{"formula": "wurtzite GaN", "sg": "P63mc", "case": "Ga on N's site, charge +3, spin 1/2, about Cs symmetry, nucleus: Ga with 3 N at 1.89 Å, 3.38 Å from the atom with the most spin", "xc": "r2SCAN on HSE06 geometries", "remark": "this charge is never the stable one; the isotropic part lacks core polarization; in a test radical the isotropic part was over 25% off the all-electron value", "⁶⁹Ga isotropic hyperfine coupling [MHz]": 45.6, "anisotropic part (A∥ − a_iso)/2 of the ⁶⁹Ga hyperfine interaction [MHz]": 6.62}